compound, symmetry, case, method, remark, result
thermal ALD of ruthenium films on Ru(0001) from the amidinate precursor Ru(Me-amd)2(CO)2 with O3 as the second reactant, -, "doses: 10 Pa for 2 s then 100 Pa for 10 s, with 5 s purges, Me-amd: N,N'-dimethylacetamidinate", a mean-field microkinetic model on r²SCAN+rVV10//rev-vdW-DF2 (worse than guessing on published processes), "this model missed its lab check; the model has no sink for the precursor's carbon, so any that stays limits growth; no growth of Ru, with solid RuO2 favoured; that may be false, as this functional puts deposition too far uphill", net growth per cycle (GPC) of Ru at 100 °C 0.00 atoms/nm²
dimolybdenum carbide (Mo2C), #60, "Ru_C, chemical potentials bounded by the elemental phases or spontaneous vacancy formation, competing compounds not considered", PBEsol on r²SCAN geometries, not checked against measurements, "solution energy of Ru under Mo-rich conditions, relative to bulk Ru 4.79 eV; solution energy of Ru under C-rich conditions, relative to bulk Ru 5.39 eV"
gaseous Sb(CF3)⁺, -, "doublet, cation of: (trifluoromethyl)antimony", ωB97X-D3(BJ), -, Hirshfeld charge of the antimony atom 0.87 e; total Hirshfeld charge of the CF₃ fragment 0.13 e; Hirshfeld spin population on the Sb atom 0.95; Hirshfeld-integrated spin density ρ_s on the trifluoromethyl group 0.05
glassy Si2N2O, -, "reaction Si-O + H2 → Si-H + H-O of one molecule with one Si-O bond, at one 1.68 Å bond picked for a low product, with the attacked Si bonded to 3 O and 1 N, and the leaving O to 2 Si at an angle of 89° to the bond, with the molecule beside it, before it reacts", r²SCAN+rVV10, a learned potential made the glass, net atomic charge on the attacked Si (Bader) 3.19 e; q_Bader(leaving O) -1.63 e; net Bader charge on the reacting molecule's attacking H 0.02 e; Bader charge on the transferred H atom -0.03 e
surface reaction CH2C_ads → CH2_ads + C_ads over Co(0001), -, -, rev-vdW-DF2, -, "breaking C–C bond length in the transition state 1.98 Å; ν_imag of the transition state (magnitude, slab frozen) 451 cm^-1; Q_ads^TS (Bader, net) -0.87 e; zero-point vibrational energy correction to the forward reaction barrier -0.10 eV"
Ni(PF3)4 adsorbed on Al/Ni-terminated NiAl(110), -, -, optB88-vdW//rev-vdW-DF2, the same calculation in rev-vdW-DF2 missed its lab check on binding energies, "ΔG_ads (harmonic approximation, 200 °C, 10 Pa) 0.74 eV; ΔG_ads (harmonic approximation, 300 °C, 10 Pa) 1.02 eV; ΔG_ads (harmonic approximation, 400 °C, 10 Pa) 1.29 eV"
isolated Co adatom on Cu(100) whose top layer contains Sn at a fraction of 1/4, -, -, transition-state theory on RPBE with r²SCAN+rVV10's prefactor, "not checked against measurements; the adatom is metastable, as it's lower once it enters or rearranges the surface; the added element's arrangement is assumed", site-to-site jump frequency per path along the easiest direction at 25 °C 6800 s⁻¹; site-to-site jump frequency per path along the easiest direction at 100 °C 410000 s⁻¹; site-to-site jump frequency per path along the easiest direction at 250 °C 4.3e+07 s⁻¹; site-to-site jump frequency per path along the easiest direction at 400 °C 5.8e+08 s⁻¹
a (111) superlattice of perovskite SrTiO3 and LaAlO3, -, "3 and 1 cation planes in turn, stress-free, space group P1, pseudocubic axes a ≤ b ≤ c", PBEsol, the same calculation in PBEsol on the r2SCAN+rVV10 structure missed its lab check, ε_∞ along a 5.63; ε_∞ along b 5.67; ε^∞_cc 5.69